{"compound": "2H-molybdenum disulfide", "space_group": "P63/mmc", "system": "Au dopant on a Mo site (Au_{Mo}), in the growth that favours it most, with chemical potentials relative to the elements of -0.18 eV for Au and -2.97 eV for Mo", "method": "r2SCAN+rVV10 with HSE06 band edges", "remark": "not checked against measurements", "charge-state +1 formation energy (E_F at the VB maximum) [eV]": 4.12, "charge-state 0 formation energy (E_F at the VB maximum) [eV]": 4.25, "charge-state -1 formation energy (E_F at the VB maximum) [eV]": 5.02, "formation energy ΔE_f with the Fermi level at the center of the bandgap [eV]": 4.25}
{"compound": "amorphous InGaO_x (In/Ga = 3/1)", "system": "O atom (of a hydroxyl; neighbours Ga at 1.92 Å (which has 5 O), In at 2.14 Å (6 O), In at 2.25 Å (6 O); H at 1.021 Å; 1.02 Å from the defect) at interstitial H (charge +1; as a hydroxyl; nearest metals Ga at 2.4 Å, In at 2.5 Å, Ga at 2.5 Å, In at 2.5 Å and In at 2.6 Å)", "method": "DFT-r2SCAN", "remark": "such values missed their lab check; a learned potential made the glass; the structure isn't a minimum in HSE06", "nuclear quadrupole coupling constant C_Q of ¹⁷O [MHz]": -3.79, "asymmetry η_Q of the quadrupole coupling tensor": 0.16}
{"compound": "unsupported (10-10) nanosheet of 6 cation layers taken from the wurtzite polymorph of ZnO (P6_3mc)", "system": "2×1 cell, with 1 NH3 taken up on each face per 34 Å² cell", "method": "r2SCAN on r2SCAN+rVV10 geometries", "remark": "not checked against measurements", "E_surf (mean of both faces, relative to the crystal and free NH3 at 0 K) [J/m²]": 0.52, "ΔE vs. bulk WZ (P63mc) + free NH3 at 0 K [meV per cation]": 90.3, "adsorption energy per NH3 relative to the bare film (negative if favorable) [eV]": -1.259}
{"compound": "gaseous ZnMe(OAc)", "system": "name: (acetato)(methyl)zinc", "method": "ωB97M-V//ωB97X-D3(BJ)", "remark": "the ion is at best metastable", "zinc 4s content of the orbital containing the added electron in the relaxed negative ion [%]": 47, "carbon 2p content of the orbital containing the added electron in the relaxed negative ion [%]": 12, "carbon 2s content of the orbital containing the added electron in the relaxed negative ion [%]": 5, "oxygen 2p content of the orbital containing the added electron in the relaxed negative ion [%]": 4, "portion of the geometry-optimised anion's extra-electron orbital falling outside the shells occupied in the free atoms [%]": 30, "root-mean-square orbital radius r_rms of the excess electron (relaxed anion) [Å]": 2.3}
{"compound": "a-In–Ga–Zn–O with cation ratio In:Ga:Zn = 1:3:2", "system": "O atom (bonded to 1 In, 1 Ga and 1 Zn at 1.78 to 2.12 Å), defect-free, quenched sample 2", "method": "DFT-r2SCAN", "remark": "such values missed their lab check; a learned potential made the glass", "nuclear quadrupole coupling constant C_Q of ¹⁷O [MHz]": 4.68, "asymmetry η_Q of the quadrupole coupling tensor": 0.87}
{"compound": "Si(100) (2×1) reconstructed surface with every dimer atom capped by one H", "system": "reaction Si-H* + PH2(tBu) → Si-PH(tBu)* + H2 (PH2(tBu) = (tert-butyl)phosphine), 1.18 nm² cell, gas at 10 Pa", "method": "transition-state theory on HSE06-D3(BJ)//r2SCAN+rVV10", "remark": "r2SCAN+rVV10 missed its lab check on sticking probabilities; with estimated vibrations", "log10(r_net / s⁻¹) per site at 150 °C, competing reactions neglected": -16.8, "log10(r_net / s⁻¹) per site at 250 °C, competing reactions neglected": -13.6, "log10(r_net / s⁻¹) per site at 350 °C, competing reactions neglected": -11.4, "log10(r_net / s⁻¹) per site at 450 °C, competing reactions neglected": -9.8}
{"compound": "underdense amorphous InGaZnO4 of density 5.24 g/cm³", "system": "Zn atom (bonded to 4 O; 3.37 Å from the defect) at an O vacancy (charge 0; the missing O was bonded to 1 In, 1 Ga and 1 Zn; nearest metals Ga at 1.5 Å, In at 1.9 Å, Zn at 3.0 Å, Zn at 3.4 Å and Zn at 3.7 Å)", "method": "LAK on r2SCAN geometries", "remark": "such values missed their lab check; a learned potential made the glass", "C_Q(⁶⁷Zn) [MHz]": -15.6}
{"compound": "bare CoO(100)", "system": "ligand transfer O* + SF4 → O-SF3* + F*, which hands F to a top Co atom (originally bonded to 5 O), 1.42 nm² cell", "method": "transition-state theory on RPBE//r2SCAN+rVV10", "remark": "not checked against measurements; a higher saddle may lie on the way; a surface atom is also pulled from its site", "log10 k_ads→TS (s⁻¹) at 150 °C, adsorbed state as reactant": -0.3, "log10 k_ads→TS (s⁻¹) at 250 °C, adsorbed state as reactant": 2.3, "log10 k_ads→TS (s⁻¹) at 350 °C, adsorbed state as reactant": 4.0}
{"compound": "phosphosilicate glass (PSG) with P:Si = 1:8 (Si32P4O74 model)", "system": "one CH4 molecule", "method": "r2SCAN+rVV10", "remark": "not checked against measurements; the glass is a bond-switching model", "solution energy at the most stable site (relative to the free gas, negative if bound, median of 5 cells) [eV]": -0.32, "ZPE-corrected solution energy at the most stable site (relative to the free gas, negative if bound, median of 5 cells) [eV]": -0.26}
{"compound": "rutile TiO2 with 2 Al_Ti and 1 V_O per 16-f.u. cell", "system": "lowest arrangement found, (110) film clamped to the lattice of SnO2, space group P1, the ideal rutile cell's axes a ≤ b", "method": "DFT (LDA)", "remark": "not checked against measurements; the rutile cell can't hold a distortion that may lower it; for one orientation of the dopants", "length of lattice vector a [Å]": 4.498, "b lattice parameter [Å]": 4.543, "c lattice parameter [Å]": 3.192, "V per formula unit [Å³]": 32.53, "largest deviation of α, β or γ from 90° [°]": 4.1}
{"compound": "gas-phase dissociation TeCl(NMe2) → TeCl + NMe2", "method": "CCSD(T)//ωB97X-D3(BJ)", "remark": "not checked against measurements", "bond dissociation energy (BDE) at 0 K [eV]": 2.03}
{"compound": "the 180° domain wall on (11-20) in R3c LiNb0.364Ta0.636O3", "system": "the Y wall, one random arrangement of 220 sites", "method": "HSE06 on r2SCAN+rVV10 geometries", "remark": "not checked against measurements", "γ_DW [mJ/m²]": 107, "mean DW migration barrier, planar wall, per step [mJ/m²]": 24}
{"compound": "gas-phase dissociative electron attachment e⁻ + GaH(OtBu) → Ga(OtBu) + H⁻", "method": "r2SCAN-D4//ωB97X-D3(BJ)", "remark": "not checked against measurements", "thermodynamic threshold energy at 0 K [eV]": 0.53}
{"compound": "NH2 on substrate-free monolayer h-BN", "system": "coverage 0.74 per nm², intact", "method": "RPBE-D3//r2SCAN+rVV10", "remark": "not checked against measurements", "adsorbate binding energy E_b (more negative = stronger binding) [eV]": -0.15}
{"compound": "amorphous InGaO_x (In/Ga = 1/2)", "system": "O atom (bonded to 1 In and 2 Ga at 1.82 to 2.04 Å), defect-free, quenched sample 2", "method": "LAK on r2SCAN geometries", "remark": "such values missed their lab check; a learned potential made the glass", "nuclear quadrupole coupling constant C_Q of ¹⁷O [MHz]": 5.06}
{"compound": "single Cu atom on suspended single-layer 1T-ZrS2 with one V_S in the top face", "system": "where it lands from above", "method": "r2SCAN+rVV10", "Q_B(Cu) [e]": -0.36, "shortest copper–zirconium distance [Å]": 2.79}
{"compound": "zinc-blende indium arsenide", "space_group": "F-43m", "system": "C dopant on an As site (C_{As})", "method": "r2SCAN+rVV10 with HSE06 band edges", "remark": "this method missed its lab check", "upper limit of the stable charge-state range [e]": 0.00, "lower end of the stable charge-state range [e]": -1}
{"compound": "reaction Ta(N(CH3)2)2* → Ta(CH3NCH2)(N(CH3)2)* + H* on Si-terminated TaSi2(10-12)", "method": "harmonic transition-state theory on RPBE//rev-vdW-DF2", "remark": "the barrier may be too low, as DFT didn't follow the whole path", "log₁₀ of the forward rate constant k_f (s⁻¹) at 200 °C": -0.6, "log₁₀ of the forward rate constant k_f (s⁻¹) at 300 °C": 1.7, "log₁₀ of the forward rate constant k_f (s⁻¹) at 400 °C": 3.3, "log10 of the reverse rate constant in s⁻¹ at 300 °C, per site at unit coverages": 4.7}
{"compound": "substitutional Pt atom in the top layer of Cu(100)", "method": "BEEF-vdW on rescaled rev-vdW-DF2 geometries", "remark": "the same calculation in rev-vdW-DF2 missed its lab check on pure metals", "substitution energy of Pt for Cu relative to bulk Pt and bulk Cu [eV]": -0.39, "segregation energy ΔE_seg referenced to a like site 5.4 Å beneath the surface (negative values favour this site) [eV]": 0.20}
{"compound": "single Ga atom on freestanding graphene with a four-atom vacancy (one C atom and its three neighbours missing)", "system": "where it lands", "method": "r2SCAN+rVV10", "Q_B(Ga) [e]": 0.59, "Hirshfeld magnetic moment of Ga [Bohr magnetons]": 0.00, "net spin moment [Bohr magnetons]": 0, "shortest gallium–carbon distance [Å]": 2.41}
{"compound": "one Mn atom on free-standing monolayer 1T-PtSe2 with one Se vacancy in the upper face", "method": "r2SCAN+rVV10", "remark": "this method missed its lab check", "binding strength at the deepest site, measured from the isolated atom (positive if bound) [eV]": 4.28, "most favorable site energy measured from bulk manganese [eV]": -0.82, "energy at the most stable site relative to an adatom on the pristine sheet [eV]": -2.21}
{"compound": "CO-covered Co/Si-terminated CoSi2(110)", "system": "1.21 nm² cell", "method": "r2SCAN+rVV10//rev-vdW-DF2", "remark": "not checked against measurements", "average adsorption energy per adsorbate at a coverage of 0.8 nm⁻² (negative if bound) [eV]": -1.85, "average adsorption energy per adsorbate at a coverage of 3.3 nm⁻² (negative if bound) [eV]": -1.91, "average adsorption energy per adsorbate at a coverage of 4.9 nm⁻² (negative if bound) [eV]": -1.95, "average adsorption energy per adsorbate at a coverage of 5.8 nm⁻² (negative if bound) [eV]": -1.83, "average adsorption energy per adsorbate at a coverage of 6.6 nm⁻² (negative if bound) [eV]": -1.74, "average adsorption energy per adsorbate at a coverage of 8.2 nm⁻² (negative if bound) [eV]": -1.61}
{"compound": "the gas-phase dissociative electron attachment e⁻ + SiBrI → SiBr⁻ + I", "method": "B2GP-PLYP-D3(BJ)//ωB97X-D3(BJ)", "remark": "not checked against measurements", "thermodynamic threshold energy at 0 K [eV]": 1.61}
{"compound": "GaN (wurtzite), In content 8.33% of cation sites", "system": "(0001) film at 0% biaxial strain, one quasi-random Ga44In4N48 cell", "method": "r2SCAN+rVV10", "remark": "not checked against measurements", "static k value perpendicular to the c-axis at fixed strain": 9.82, "ε_33^S (static)": 10.87}